Formula	Space group	System	Method	Remark	Result
SnSiGe$_2$	Pmm2, No. 25	-	PET-OMAD-S (machine-learned potential)	-	volume 24.8 Å³ per atom
Al$_2$O$_3$	R$\bar{3}$, No. 148	Sn$_{Al}$ (site 1 of 3), 1 of 16 replaced	DFT (LDA)	-	net spin moment of the cell 0.925 μB; largest spin moment on one atom 0.326 μB
TiTaSi4	Amm2	neutral Si vacancy (site 2 of 4), 30-atom cell	DFT-PBEsol	-	mean outward shift of the defect site's first shell of neighbours -0.060 Å; largest shift of a host atom 0.271 Å
AsP$_3$	R$\bar{3}$m, No. 166	-	r2SCAN+D3(BJ)	doubtful: differences from other cells or methods may come from unequal k-meshes, smearings or other settings	shear modulus (Hill average) 40.62 GPa; Young's modulus (Hill average) 96.81 GPa; elastic constant C11 153.2 GPa; elastic constant C12 58.05 GPa; elastic constant C13 33.29 GPa; elastic constant C33 38.96 GPa
Si$_4$SnGe$_3$	P$\bar{4}$3m, No. 215	-	PET-OMat-S (machine-learned potential)	-	highest zone-centre vibration of the computed cell 381.2 cm⁻¹; energy of mixing from SiSn and SiGe in the F-43m structure 26.26 meV/atom
KLaTi2O6	P4/mmm	N substituting for O (site 2 of 3), 4.17% N	DFT (LDA)	-	lattice constant a 3.854 Å; lattice constant c 7.779 Å; mean distance from the doped site to its 2 nearest neighbours 1.903 Å; change in volume per atom 0.554 %
ScGaAl$_2$P$_4$	P4/mmm, No. 123	(110)-oriented surface, 10.3 Å thin film	r2SCAN+rVV10	-	surface energy 0.72 J/m²
Pt2Pd2Se4Te3S	-	sheet	DFT-PBEsol	doubtful	ionization potential 5.20 eV